Computed values

Task: estimate the r2SCAN result for the Feᵢ defect in beta-Ga₂O₃ (C2/m) (q = +1, 3 unpaired spins) (remark: rough, as an atom is too loosely held to be harmonic).
Answer: radial force constant of the shortest Fe–O pair 17.9 eV/Å², radial force constant k_r between Fe and each of the 2nd to 3rd closest neighbouring O atoms 6.9 eV/Å² and radial force constant of the shortest Fe–Ga pair 6.7 eV/Å²